Q: What does r2SCAN meta-GGA give for As substituting for O (next to 2 Ge and 1 Sn) in SnGeO4 in Cmmm (1 in 16)?
A: The lattice parameter a is 6.478 Å, the lattice constant b is 6.874 Å, the c lattice constant is 3.114 Å, the mean distance between the dopant and its 3 nearest neighbours is 2.349 Å and the volumetric strain based on volume per atom is 8.315 %.

Task: estimate the TM result for Sb-site Pb (Pb(Sb)) (site 1 of 2) in Sc8BiSb5 in I-4, tetragonal (sublattice concentration 1/10) (remark: doubtful: it includes the strain energy of another functional's geometry).
Answer: substitutional energy 1.21 eV

Q: What does HSE06 hybrid DFT give for Mn-site Al (Al(Mn)) in MnBiAsO5 in P-1, triclinic (sublattice concentration 1/4) (remark: doubtful)?
A: The theoretical largest spacing between adjacent energy levels near the Fermi level is 2.579 eV and the cell spin magnetic moment is 4.003 μ_B.

Task: estimate the optB86b-vdW result for a neutral Pt vacancy in CuPtSb in F-43m (24-atom cell).
Answer: electronic density of states near the Fermi level (within about 0.4 eV) 0.495 states/eV per atom